We ran r2SCAN on Co6PtNi5 (space group Immm, No. 71) and found that its atomic volume is 11.1 Å³/atom. We ran LDA on Cu3AgGe2S4Se2 (space group P1, No. 1) (remark: doubtful: it includes the strain energy of another functional's geometry) and found that its formation energy is -0.28 eV/atom. When Mg3Ru2In2 (space group R-3m) is calculated with r2SCAN+rVV10, the formation energy is -0.12 eV/atom. When CsBe4As3 (space group P4/mmm, No. 123) (+1.5% strain applied along the [001] axis) is calculated with HSE06, the mean ε_trans is -0.208 %.